Simulation summary

We ran rSCAN on TaY2LaO7 (space group Cmcm, No. 63) (remark: doubtful: it includes the strain energy of another functional's geometry) and found that its energy of mixing from La3TaO7 and Y3TaO7 in the Cmcm structure is -30.90 meV/atom.